ZrTiInC [P63mc] was studied in PBEsol, where its net magnetic moment equals 0.00 μB per atom.

Within r2SCAN, from the optical spectrum, Mg₃NbN₃F [R3m] is found to have a plasma energy of the free electrons of 3.14 eV.

Within r2SCAN, RuRh3Be16Al4 [R3m] is found to have a resistivity at 300 K of 20.2 μΩ cm.

Within Boltzmann equation in r2SCAN+U, CuBe₃AlO₅ [R3m] (temperature: 300, grain: 20) is found to have a mean lattice thermal conductivity at 300 K by the Boltzmann equation in r2SCAN+U of 85.23 W/(m K), a lattice thermal conductivity in its worst direction at 300 K by the Boltzmann equation in r2SCAN+U of 34.11 W/(m K), a ratio of the best direction's lattice thermal conductivity to the worst's at 300 K by the Boltzmann equation in r2SCAN+U of 3.25, a mean width of the phonons, as a share of their frequency, at 300 K by the Boltzmann equation in r2SCAN+U of 0.37 %, a share of the lattice thermal conductivity that is tunnelling between modes at 300 K by the Boltzmann equation in r2SCAN+U of 0.29 % and a mean lattice thermal conductivity in r2SCAN+U at 300 K in grains of 20 nm of 23.5 W/(m K).

SbBrF₂ [Pca2₁] was studied in HSE06, on the structure from r2SCAN+D4, where its electronic permittivity in HSE06 equals 3.23.

Ti3BeB5 [R32] (spin-orbit: if heavy) was studied in r2SCAN, where its resistivity at 300 K of a square wire 8 nm wide in r2SCAN, with any correction for spin-orbit coupling equals 19.9 μΩ cm.

NbMoN [P4/nmm] was studied in r2SCAN, where its shear modulus equals 172 GPa and its Young's modulus equals 435 GPa.

Within a learned potential, in random cells that it relaxed and DFT didn't, YZrPd6 [Fm-3m] (pair: Y Zr) is found to have an ordering energy by a learned potential, in cells that it relaxed and DFT didn't of -5 meV per atom.

Within r2SCAN, KBa11Ru4H24O3F [Pm] is found to have a net magnetic moment of 0.00 μB per atom.

Within HSE06, Rb3Ge2Br7 [P21/c] is found to have a calculated band gap of 3.62 eV.

Within r2SCAN, Ag₂MgGeTe₄ [I4̄2m] is found to have a density of 5.34 g/cm³, an energy above competing phases of 15 meV/atom and a cohesive energy of 2.87 eV/atom.

Mg₂Zr₆N₇H [Fm3̄m] was studied in r2SCAN, where its volume equals 11.7 Å³ per atom.

Within r2SCAN, NdZn2Al2 [I4/mmm] is found to have a logarithmic mean energy of the phonons that couple in r2SCAN of 16.6 meV and a product of λ and the phonons' mean square energy in r2SCAN of 116 meV².

ZrTiO₄ [P2/c] was studied in DD-r2SCANH with spin-orbit coupling, where its excess of the least direct gap over the band gap by DD-r2SCANH equals 0.36 eV.

Within r2SCAN, Cu₂FeSiSe₄ [I4̄2m] is found to have a formation energy of -0.38 eV per atom.

Within HSE06, Pb₃MoO₆ [P2₁/m] is found to have a net magnetic moment of 0.00 μB per atom.

BeGeN2 [Pmc21] was studied in TASK, where its calculated excess of the least direct gap over the band gap in TASK equals 0.00 eV.

Within r2SCAN, a CuAl₂Si₂As₅(041) slab [C2] (remark: may be polar) is found to have a surface energy of 0.87 J/m².

Within HSE06, Rh₂MoO₆ [P4₂/mnm] is found to have a net magnetic moment of 0.00 μB per atom.

a PbTi₃O₇(100) slab [P2₁/m] was studied in r2SCAN, where its surface energy equals 0.35 J/m².

Within r2SCAN+rVV10, Mg₅Zn₃Se₁₆ [R3̄] is found to have a net magnetic moment of 0.00 μB per atom.

NaAgAl₂O₄ [P3̄m1] (temperature: 300) was studied in Boltzmann equation in PET-MAD, on a structure that the potential relaxed and DFT didn't, where its share of the lattice thermal conductivity that is tunnelling between modes at 300 K by the Boltzmann equation in a learned potential equals 2.06 %, its share of the heat-carrying phonons' scattering that is by four-phonon collisions at 300 K by the Boltzmann equation in a learned potential equals 7.0 %, its free path beyond which half of the heat is carried at 300 K by the Boltzmann equation in a learned potential equals 23.7 nm, its lattice thermal conductivity along a at 300 K by the Boltzmann equation in a learned potential equals 30.24 W/(m K), its lattice thermal conductivity along b at 300 K by the Boltzmann equation in a learned potential equals 30.24 W/(m K) and its lattice thermal conductivity along c at 300 K by the Boltzmann equation in a learned potential equals 8.65 W/(m K).

KNaMg₂F₆ [Fm3̄m] was studied in r2SCAN+rVV10, where its formation energy equals -3.56 eV per atom.

Within r2SCAN's bands fitted to HSE06's (with spin-orbit coupling), Cu6HfTaTe7I [R3m] (temperature: 300, bands: hse06, carriers: electrons, doping: 19) is found to have a band gap of the bands used, in HSE06 with spin-orbit coupling of 1.79 eV.